Calculated properties

Calculations on the reaction OH* + H* → O* + H2(g) (elimination from an adsorbed fragment; the group's H leaves with the other site's H) at two bonded surface atoms (In-OH and N-H) on InN (10-10) surface, otherwise clean (surface supercell of 1.61 nm²) with HSE06-D3(BJ)//r2SCAN+rVV10 (remark: not checked against measurements; its electronic state is in doubt; the path's product lies well above the lowest; the surface rearranged as it relaxed) yield a reaction energy (to the adsorbed products, before desorption) of 5.01 eV and a desorption energy of the gaseous product of 0.14 eV.
Calculations on the reaction Ru(C2H5)Cl(CO)3* → Ru(C2H4)Cl(CO)3* + H* on Al/Ru-terminated RuAl(110) with RPBE//rev-vdW-DF2 (remark: this method puts whole depositions too far uphill; a ligand is bound by another atom than usual) yield a reaction energy (each species adsorbed separately) of -0.20 eV.
With rev-vdW-DF2//r2SCAN+rVV10, we obtain for the reaction O-SiMe(NMe2)2* + H2O → O-SiMe(NMe2)(OH)* + HNMe2 (co-reactant's ligand exchange; following O-H* + SiMe(NMe2)3 → O-SiMe(NMe2)2* + HNMe2; the grafted Si is bonded to one O of the surface) on α-cristobalite SiO2(101) surface with 4.9 single silanol groups/nm² (simulation cell of area 1.63 nm²) (remark: not checked against measurements; the by-product is still bonded) a reaction energy (from the separated reactants to the adsorbed products, before desorption) of 0.14 eV.
With rev-vdW-DF2, we obtain for the reaction HI* + O* → OH* + I* on Sc/Si-terminated ScSi(010) (axes c < a < b) (remark: not checked against measurements) a reaction energy (each species adsorbed separately) of -2.27 eV.
Calculations on the reaction O-H* + O-AlMe(OiPr)* → (O)2Al(OiPr)* + CH4 (later ligand exchange; following O-H* + AlMe2(OiPr) → O-AlMe(OiPr)* + CH4; the grafted Al is bonded to one O and one OH of the surface) on hydroxylated hexagonal La2O3(0001), with 10.0 OH per nm² (1.20 nm² cell) with r2SCAN+rVV10 (remark: not checked against measurements; may be largely strain) yield a reaction energy (to the separated products) of 0.02 eV, a reaction energy (to the adsorbed products, before desorption) of -0.17 eV and a desorption energy of the gaseous product of 0.20 eV.
With PBE0-D3(BJ) on r2SCAN+rVV10 geometries, we obtain for the reaction Hf-O + H2 → Hf-H + H-O of one molecule with one Hf-O bond in a-Hf2Si2O5N2 (3-bond average, typical sites) (remark: the same calculation in r2SCAN+rVV10 missed its lab check on reaction energies; a learned potential made the glass; the search is unsure in glasses with a metal; at some sites the attacked bond doesn't fully break; at some sites the search may have missed a lower form) a reaction energy (from the free gas and the empty glass, negative if favourable) of 1.64 eV.
Calculations on the reaction SH* → S* + H* (decomposition of an adsorbed fragment; the group's H moves to a surface As atom that is three or more bonds from its site, and its S atom bonds to a surface Ga atom that is two bonds from its site) at a threefold atom at the trench's edge and the dimer atom that it bears (Ga-SH and As-H) on otherwise adsorbate-free β2(2×4) GaAs(001) (surface supercell of 2.55 nm²) with RPBE//r2SCAN+rVV10 (remark: not checked against measurements) yield a reaction energy of 0.76 eV.
With optB88-vdW//rev-vdW-DF2, we obtain for the OC(O)CC(O)O* fragmentation step giving CC(O)O* + CO2* on an Pt(111) slab (remark: not checked against measurements) a reaction energy (each species adsorbed separately) of -0.88 eV.